When the reaction Ru(tmm)(CO)3 → C7H5O3Ru* + H* (by C-H scission; Ru(tmm)(CO)3 = tricarbonyl(trimethylenemethane)ruthenium) at a full inhibitor layer of 1-hexyne (bound by BuCCH → C6H9* + ½ H2; 6.3 per nm²), less one molecule per cell, on bare Ru(0001) (1.57 nm² cell) is calculated with rev-vdW-DF2//r²SCAN+rVV10 (remark: not checked against measurements), the ΔE‡ relative to the separated reactants is 2.50 eV, the energy barrier with respect to the adsorbed state is 2.86 eV, the ΔETS, inhibited minus uninhibited surface, each at its best site is 5.54 eV and the E(adsorbed products) − E(separated reactants) is 2.28 eV. We ran rev-vdW-DF2//r²SCAN+rVV10 on the reaction O-H* + Hf(NMe2)4 → O-Hf(NMe2)3* + HNMe2 (Hf(NMe2)4 = tetrakis(dimethylamido)hafnium) at a full inhibitor layer of bis(dimethylamino)dimethylsilane (bound by SiMe2(NMe2)2 + H* → SiC4H12N* + C2H7N; 1.8 per nm²), less one molecule per cell, on OH-terminated amorphous Al2O3 (7.2 OH nm⁻²) (1.11 nm² surface unit cell) (remark: not checked against measurements; one patch of a glass that a learned potential made; the slab has a lower form) and found that its ΔE‡ relative to the separated reactants is -1.32 eV.